With r²SCAN, we obtain for HoCuGe in P63mc a resistivity at 300 K with current parallel to a of 27 μΩ cm and a c-axis resistivity at 300 K of 87 μΩ cm.

With r2SCAN+rVV10 and r2SCAN, we obtain for SnHPO3 in Cc (remark: signs depend on the cell's orientation) a piezoelectric strain coefficient d31 of 3.7 pC/N, a piezoelectric strain coefficient d32 of 5.5 pC/N, a piezoelectric strain coefficient d33 of 18.7 pC/N and a piezoelectric strain coefficient d35 of 17.1 pC/N.